First-principles data

Within BEEF-vdW, Mo2AlRh [P4/mmm] is found to have a ΔE<sub>f</sub> of -0.25 eV atom⁻¹.